Simulation summary

Calculations on Sr₂TiO₄ in the Ruddlesden-Popper structure with 4 substitutional Pb on the Sr sublattice per 4-formula-unit cell (lowest-energy arrangement identified, zero stress, space group P21/m) with r²SCAN+rVV10 (remark: not checked against measurements) yield a maximum displacement of oxygen atoms from their ideal sites of 0.65 Å.

Calculations on a perovskite superlattice with SrTiO₃ and BaTiO₃ layered parallel to the (110) plane (cation planes per layer: 2/2, stress: zero, SG Pc) with r²SCAN+rVV10 (remark: not checked against measurements) yield a maximum displacement of oxygen atoms from their ideal sites of 0.07 Å.

Calculations on rutile TiO2 with 1 Al for Ti and 1 Ta for Ti in 8 formula units (lowest arrangement found, (110) film at 0% biaxial strain, space group Cm) with r²SCAN+rVV10 (remark: not checked against measurements; for one orientation of the dopants) yield a maximum displacement of oxygen atoms from their ideal sites of 0.06 Å.

Calculations on perovskite SrTiO3 with 3 Ba for Sr in 4 formula units (lowest arrangement found, (001) film clamped to the lattice of LaNiO3, space group P4mm) with r²SCAN+rVV10 (remark: not checked against measurements; for one orientation of the dopants) yield a maximum displacement of oxygen atoms from their ideal sites of 0.09 Å.